Simulation summary

| Compound | Symmetry | Case | Method | Cell volume per atom [Å³ per atom] |
|---|---|---|---|---|
| Sc2InN3 | P-3m1, trigonal | under uniaxial strain of -0.5% in the [0001] direction | rSCAN | 12 |
| HfNb3S6 | R-3, rhombohedral | - | LDA | 20 |